When a manganese dopant on a titanium site (Mn_Ti) in titanium niobium silicide Ti2NbSi2 (P4/mbm) (1 out of 12) is calculated with LDA, the mean density of states in a window of roughly ±0.4 eV centred on EF is 0.549 states/eV per atom, the near-EF spin polarization is 7.03 %, the net magnetic moment of the simulation cell (spin only) is 1.548 μB and the largest atomic spin magnetic moment is 2.006 μB.
We ran HSE06 on an aluminum dopant on a silicon site (Al_Si) (9-fold site) in lanthanum palladium silicide LaPd6Si4 (P-6m2) (1 out of 12) and found that its mean density of states in a window of roughly ±0.4 eV centred on EF is 0.334 states/eV per atom.
When a neutral vacant hafnium site (Va_Hf) (site 3 of 3) in hafnium niobium carbide Hf6NbC7 (R-3m) (42-atom simulation cell) is calculated with HSE06, the mean density of states in a window of roughly ±0.4 eV centred on EF is 0.268 states/eV per atom.
We ran PBEsol on neutral antisite ruthenium on the iridium sublattice (Ru_Ir) (site 3 of 3) in RuIr3 intermetallic (C2/m) (32-atom simulation cell) and found that its mean density of states in a window of roughly ±0.4 eV centred on EF is 0.902 states/eV per atom.
We ran HSE06 on WCo2 (Fd-3m) and found that its mean density of states in a window of roughly ±0.4 eV centred on EF is 0.406 states/eV per atom, its near-EF spin polarization is 2.26 % and its largest atomic spin magnetic moment is 2.129 μB.
When Pd substituting for Ag (next to 9 Ag and 3 Al) in Ag2Cu3Al2 (P3m1) (6.25% Pd) is calculated with HSE06, the mean density of states in a window of roughly ±0.4 eV centred on EF is 0.205 states/eV per atom.
We ran r2SCAN on a neutral Ni-on-Zr antisite (6-fold site) in Zr10NiSnSb4 (C2) (32-atom cell) and found that its mean density of states in a window of roughly ±0.4 eV centred on EF is 0.854 states/eV per atom.
When an iridium dopant on a platinum site (Ir_Pt) in A15 Ti3Pt (Ir doping level: 12.5%) is calculated with HSE06, the mean density of states in a window of roughly ±0.4 eV centred on EF is 0.865 states/eV per atom.
When a bismuth dopant on a tin site (Bi_Sn) in Sn2GeTe4 (P-1) (1 out of 10) is calculated with PBEsol, the mean density of states in a window of roughly ±0.4 eV centred on EF is 0.377 states/eV per atom.
When a platinum dopant on a cobalt site (Pt_Co) in Ti3IrCo2 intermetallic (P4/mmm) (1 out of 8) is calculated with r2SCAN (remark: doubtful: it relaxed to a cell whose proportions differ from the given one's by over 8%), the mean density of states in a window of roughly ±0.4 eV centred on EF is 0.749 states/eV per atom, the near-EF spin polarization is 44.11 %, the net magnetic moment of the simulation cell (spin only) is 10.84 μB and the largest atomic spin magnetic moment is 1.626 μB.
When Mo substituting for Nb in NbAu (Cmme) (1 in 16) is calculated with r2SCAN, the mean density of states in a window of roughly ±0.4 eV centred on EF is 0.607 states/eV per atom.
We ran r2SCAN on a hafnium dopant on a scandium site (Hf_Sc) in ScZrRuCo intermetallic (P4mm) (1 out of 8) and found that its mean density of states in a window of roughly ±0.4 eV centred on EF is 0.403 states/eV per atom, its near-EF spin polarization is 31.71 %, its net magnetic moment of the simulation cell (spin only) is 3.893 μB and its largest atomic spin magnetic moment is 1.283 μB.
We ran HSE06 on Ta3NbRu2 (Amm2) (remark: doubtful: the average over energy may be far from the value at the Fermi level itself, and can even change the other way) and found that its mean density of states in a window of roughly ±0.4 eV centred on EF is 0.595 states/eV per atom.
When a gold dopant on a cobalt site (Au_Co) in Ta2Co intermetallic (I4/mcm) (1 out of 8) is calculated with r2SCAN, the mean density of states in a window of roughly ±0.4 eV centred on EF is 0.843 states/eV per atom.
We ran LDA on a nickel dopant on a copper site (Ni_Cu) (next to 3 Al, 3 Co, 1 Cu and 4 Hf) in Hf2CoCu3Al2 intermetallic (P3m1) (1 out of 12) and found that its mean density of states in a window of roughly ±0.4 eV centred on EF is 0.528 states/eV per atom.
When neutral antisite scandium on the zinc sublattice (Sc_Zn) in ScAg2Zn intermetallic (P4mm) (32-atom simulation cell) is calculated with optPBE-vdW, the mean density of states in a window of roughly ±0.4 eV centred on EF is 0.681 states/eV per atom.
When an aluminum dopant on a gallium site (Al_Ga) in La2Ni3Ga2 intermetallic (P21/m) (1 out of 8) is calculated with HSE06, the mean density of states in a window of roughly ±0.4 eV centred on EF is 0.498 states/eV per atom.
When a tantalum dopant on a zirconium site (Ta_Zr) (14-fold site) in zirconium iron antimonide Zr6FeSb2 (P31m) (1 out of 18) is calculated with PBEsol, the mean density of states in a window of roughly ±0.4 eV centred on EF is 0.921 states/eV per atom.
We ran optPBE-vdW on Ti2Ni2Sn intermetallic (P42/mnm) and found that its mean density of states in a window of roughly ±0.4 eV centred on EF is 0.644 states/eV per atom.
When an aluminum dopant on a niobium site (Al_Nb) in diniobium carbide (Nb2C) (P-3m1) (1 out of 18) is calculated with LDA, the mean density of states in a window of roughly ±0.4 eV centred on EF is 0.516 states/eV per atom.
We ran PBEsol on a neutral vacant indium site (Va_In) in IrCuIn4 intermetallic (Fmmm) (24-atom simulation cell) and found that its mean density of states in a window of roughly ±0.4 eV centred on EF is 0.466 states/eV per atom.
When NbMoCr4 intermetallic (F-43m) is calculated with r2SCAN+rVV10, the mean density of states in a window of roughly ±0.4 eV centred on EF is 1.197 states/eV per atom.
We ran HISS on a molybdenum dopant on a titanium site (Mo_Ti) in C49 titanium disilicide (Mo doping level: 25%) and found that its mean density of states in a window of roughly ±0.4 eV centred on EF is 0.291 states/eV per atom.
We ran r2SCAN-L on neutral hydrogen in an interstitial position (H_i) in vanadium monosulfide (VS) (P-6m2) (36-atom simulation cell) and found that its mean density of states in a window of roughly ±0.4 eV centred on EF is 0.717 states/eV per atom.
We ran rev-vdW-DF2 on ordered PtS1.5Te0.25Se0.25 (Cm) and found that its mean density of states in a window of roughly ±0.4 eV centred on EF is 0.231 states/eV per atom and its mixing enthalpy with respect to Pm Pt2S3Se and Pm Pt2S3Te is 1.929 meV per atom.
We ran HISS on ditungsten boride (W2B) (I4/mcm) and found that its mean density of states in a window of roughly ±0.4 eV centred on EF is 0.375 states/eV per atom.
When a neutral vacant barium site (Va_Ba) in barium iridium rhodium phosphide BaIrRhP2 (I-4m2) (25-atom simulation cell) is calculated with HSE06, the mean density of states in a window of roughly ±0.4 eV centred on EF is 0.349 states/eV per atom.
When Nb13W3 (Amm2) is calculated with vdW-DF2, the mean density of states in a window of roughly ±0.4 eV centred on EF is 1.195 states/eV per atom.
When V6IrNi intermetallic (Pm-3) is calculated with optPBE-vdW, the mean density of states in a window of roughly ±0.4 eV centred on EF is 1.046 states/eV per atom.
We ran r2SCAN on a neutral vacant palladium site (Va_Pd) (site 4 of 4) in Y2TiPd9 intermetallic (P4/mmm) (24-atom simulation cell) and found that its mean density of states in a window of roughly ±0.4 eV centred on EF is 0.339 states/eV per atom.
When the magnesium ruthenium arsenide MgRuAs (Pnma) is calculated with rev-vdW-DF2, the mean density of states in a window of roughly ±0.4 eV centred on EF is 0.446 states/eV per atom.
We ran rev-vdW-DF2 on a neutral nitrogen self-interstitial (N_i) in ZrNbCN (P3m1) (36-atom simulation cell) and found that its mean density of states in a window of roughly ±0.4 eV centred on EF is 0.251 states/eV per atom.